Formula, Case, Method, d_min(Ta-Ni) at the Ta solute [Å], d_min(Ta-Al) at the Ta solute [Å], Bader charge of the Ta solute [e], Voronoi cell volume of the Ta solute [Å³]
Ta substituting for Al at the Σ3 (111)[1-10] symmetric tilt grain boundary in NiAl with the CsCl structure, "optimal segregation site, A = 0.57 nm² per solute atom", r2SCAN meta-GGA, 2.60, 2.97, 1.24, 14.2